Calculations on an intermediate formed when MoO2F2 undergoes gas-phase ligand exchange with BH3 to yield MoH(O)2F and BH2F (spin singlet, original and newly formed bonds coexisting) with ωB97X-D3(BJ) yield a Mo-F distance (bond that the reaction breaks) of 2.09 Å, a Mo-F Mayer bond order (bond that the reaction breaks) of 0.32, a B-H distance (bond that the reaction breaks) of 1.33 Å, a B-H Mayer bond order (bond that the reaction breaks) of 0.53, a Mo-H distance (bond that the reaction forms) of 1.86 Å and a Mo-H Mayer bond order (bond that the reaction forms) of 0.40. Calculations on CH3CCH adsorbed on the (111) facet of CoSi2 with Si as the terminating layer with RPBE//rev-vdW-DF2 (remark: the same calculation in rev-vdW-DF2 missed its lab check on binding energies) yield a harmonic free energy of adsorption at 10 Pa (200 °C) of -0.14 eV, a harmonic free energy of adsorption at 10 Pa (300 °C) of 0.14 eV and a harmonic free energy of adsorption at 10 Pa (400 °C) of 0.41 eV. With optB88-vdW//rev-vdW-DF2, we obtain for dissociation of adsorbed CH3 into adsorbed CH2 and an adsorbed H atom on Si-terminated IrSi(011) (axes b < a < c) (remark: the same calculation in rev-vdW-DF2 missed its lab check) an activation barrier from the adsorbed reactant of 1.16 eV. Calculations on an adlayer of CH3C on Mo/N-terminated β-Mo2N(001) (1.08 nm² cell) with RPBE//rev-vdW-DF2 (remark: not checked against measurements) yield a mean formation energy per adsorbate (7.4 per nm², against CH4(g) and H2(g)) of 2.68 eV, a mean formation energy per adsorbate (8.3 per nm², against CH4(g) and H2(g)) of 2.87 eV and a mean formation energy per adsorbate (9.3 per nm², against CH4(g) and H2(g)) of 3.00 eV. Calculations on Cr on Be's site in wurtzite BeO (P63mc) (charge -1, 5 unpaired electrons, no free-carrier scattering, 1e20 defects/cm³) with PBEsol (partly with r²SCAN force constants) + T-matrix and Boltzmann transport (remark: the same calculation in r2SCAN missed its lab check on dopants that give free carriers; the defect's scattering is probably a little low; leaves out scattering by the defect's spin or reorientation) yield a lattice thermal conductivity at 300 K (perpendicular to c) of 153 W/(m K) and a lattice thermal conductivity at 300 K (along c) of 162 W/(m K). Calculations on an O atom (bonded to H and O, and to Si of the surface) of intact adsorbed H2O2 on bare NiSi(010), in the setting Pnma, whose b is the shortest axis (coverage 0.89 per nm²) with r²SCAN ΔSCF on r²SCAN+rVV10 geometries (remark: not checked against measurements; the thin slab distorts; the surface is metastable, as it has a lower form; at best metastable, as a reacted form is lower) yield a core-level O 1s binding-energy shift (relative to O bonded to H and O in gaseous H2O2, after adding the adsorbate-free surface's work function) of -2.52 eV, an initial-state part of the O 1s shift (relative to O bonded to H and O in gaseous H2O2, after adding the adsorbate-free surface's work function) of 2.57 eV and a final-state (screening) part of the O 1s shift (relative to O bonded to H and O in gaseous H2O2, after adding the adsorbate-free surface's work function) of -5.09 eV. Calculations on gaseous TaCl4(acac) (name: (acetylacetonato)tetrachlorotantalum) with binary-encounter-Bethe (BEB) theory on Hartree-Fock orbitals with an ωB97M-V threshold (remark: not checked against measurements; Hartree-Fock's electronic state may differ from DFT's) yield a peak total electron-impact ionization cross section of 28.4 Å² and an electron energy at the peak of the ionization cross section of 78 eV. Calculations on a Ge dopant on a Ga site next to a Ga vacancy defect (Ge_Ga–Vac_Ga) in monoclinic Ga2O3 (charge -1, spin 1/2, on the Ga site with 4 O at a mean 1.84 Å and the Ga site with 4 O at a mean 1.84 Å, about Cs symmetry, nucleus: Ga with 4 O at 1.84 Å, 4.23 Å from the atom with the most spin) with r²SCAN on HSE06 geometries (remark: this charge is never the stable one) yield a quadrupole coupling eQVzz/h of ⁶⁹Ga of 17.7 MHz and a net spin on the atom (in its Voronoi cell) of 0.004 electrons. Calculations on a single Cu adatom at a type-A step edge (square microfacet) of Ir(111) with transition-state theory on r²SCAN+rVV10 (remark: this method missed its lab check on barriers) yield a rate per path of descending the step by a hop (25 °C) of 2.2e+08 s⁻¹, a rate per path of descending the step by a hop (100 °C) of 1.4e+09 s⁻¹, a rate per path of descending the step by a hop (250 °C) of 1.2e+10 s⁻¹ and a rate per path of descending the step by a hop (400 °C) of 3.7e+10 s⁻¹. With DFT-r2SCAN, we obtain for an O atom (bonded to 1 Ga and 2 Zn; to 1 In, 1 Ga and 2 Zn without the defect; 2.91 Å from the defect) at interstitial H (charge -1; as H on metal; nearest metals In at 1.8 Å, In at 2.0 Å, Zn at 3.0 Å, Zn at 3.0 Å and Zn at 3.2 Å) in amorphous oxide with a metal composition of In:Ga:Zn = 1:1:4 (remark: such values missed their lab check; a learned potential made the glass; usually not the lowest form at this charge; includes a lasting rearrangement of the glass) a quadrupole coupling C_Q of ¹⁷O of 3.48 MHz and a field-gradient asymmetry η of 0.30. Calculations on gaseous nBu⁺ (singlet, rearranged, cation of: butyl radical) with ωB97X-D3(BJ) yield a shortest C-C distance of 1.422 Å and a shortest C-H distance of 1.098 Å. Calculations on the first transition state in the aqueous cleavage of the Ti-N bond of Ti(OH)3-NHTi(OH)3 (a cluster model of the oxidised surface of a nitride of Ti) by HF2⁻ (3 further explicit waters, etchant at 1 mol/L, a path on which the metal first binds the new group; at this point: Ti-F forms) with ωB97M-V/SMD//B3LYP-D4 yield a Ti-N Wiberg bond order (bond to the leaving group) of 0.57, an intrinsic atomic orbital charge on the central Ti of 1.49 e, an intrinsic atomic orbital charge on the leaving N of -0.96 e and a Ti-F Wiberg bond order (forming bond) of 0.04. With ωB97X-D3(BJ), we obtain for gaseous SiMe2(nPr) (name: dimethyl(propyl)silicon) a zero-point energy of 4.583 eV. With DFT-r2SCAN, we obtain for an O atom (bonded to 2 In and 2 Zn; 3.93 Å from the defect) at an O vacancy holding one H (charge +1; as H on metal; the missing O was bonded to 1 In, 2 Ga and 1 Zn; nearest metals Ga at 2.0 Å, Ga at 2.0 Å, Zn at 2.1 Å, In at 2.4 Å and Zn at 3.7 Å) in reduced-density amorphous InGaZnO4 (ρ = 5.24 g cm⁻³) (remark: such values missed their lab check; a learned potential made the glass; the structure isn't a minimum in HSE06) a quadrupole coupling C_Q of ¹⁷O of 2.37 MHz and a field-gradient asymmetry η of 0.74. Calculations on interstitial fluorine in amorphous indium gallium zinc oxide (In:Ga:Zn = 3:1:2) (site where it relaxes to a fluoride ion in the -1 charge state, d(F–In) = 2.26, 2.27, 2.48 Å, EF = EC, μ_F = ½E(F2)) with HISS (remark: a learned potential made the glass; not checked against measurements; one site in one model; includes a lasting rearrangement of the glass) yield a formation energy (charge -1) of -3.26 eV. Calculations on SiCl2 on (110)-oriented tetragonal MoSi2 with a mixed Mo/Si terminating layer with detailed balance with unit sticking on r²SCAN+rVV10//rev-vdW-DF2 (remark: the same calculation in rev-vdW-DF2 missed its lab check on binding energies) yield a log10 of the desorption rate constant in s⁻¹ (200 °C) of -10.7, a log10 of the desorption rate constant in s⁻¹ (300 °C) of -6.0 and a log10 of the desorption rate constant in s⁻¹ (400 °C) of -2.7.